Computed values

Compound  System  Theory  Remark  C_Q(¹⁷O) [MHz]
amorphous InGaZnO4 of low density (4.75 g/cm³)  O atom (bonded to 3 In and 1 Ga at 1.97 to 2.31 Å), defect-free, quenched sample 7  r2SCAN with semicore states  such values missed their lab check; a learned potential made the glass  2.13